Calculated properties

| formula | space group | functional | lowest zone-centre optic mode frequency (negative when imaginary) [cm-1] |
|---|---|---|---|
| TaB | Cmcm | r2SCAN | 170.0 |